Calculated properties

Crystal & Space group & Method & Width of hyperbolic range [eV] & Mean interband ε2 from 800 to 2500 nm \\
\hline
SrPdAl11 & C2/m & DFT (r2SCAN) & 0.00 & 80 \\
SrPtSn2 & Immm & DFT (r2SCAN) & 0.00 & 28 \\